Computed values

crystal & space group & system & functional & remark & result \\
\hline
In$_2$Al$_2$As$_3$P & Pmm2, No. 25 & - & r2SCAN & without LO-TO splitting & top zone-centre optical mode 396 1/cm \\
ScSb$_3$Se$_4$Te$_2$ & Cm, No. 8 & - & HSE06+D3(BJ) & - & theoretical band-gap energy 0.9 eV \\
La2RhAu & R3m & - & PET-MAD-S 1.6 (machine-learned potential) & - & bulk modulus K 60 GPa \\
In$_3$Ga$_2$AlSb$_6$ & P$\bar{4}$m2, No. 115 & - & HISS & - & theoretical band-gap energy 0.9 eV \\
WMo$_3$N$_4$ & P$\bar{3}$m1, No. 164 & - & r2SCAN+SOC & - & formation energy -0.4 eV atom⁻¹ \\
CuAgAl2C2O2Cl8 & P1 & - & r2SCAN+rVV10 & doubtful: it includes the strain energy of another functional's geometry & mixing enthalpy with respect to P$\bar{1}$ CuAlCOCl$_4$ and P$\bar{1}$ AgAlCOCl$_4$ 3.579 meV per atom \\
Y$_2$ZrP$_3$ & I4/mmm, No. 139 & +1% biaxial strain in (001), no Poisson relaxation & rev-vdW-DF2 & - & DOS within ~0.2 eV of E$_F$ 0.271 states/eV per atom; E(ε) − E(0) 3.495 meV per atom; mean biaxial stress (tension positive) 2.691 GPa \\
Mo2IrNi & P4/mmm & - & BLYP & - & volume per atom 15 Å3/atom \\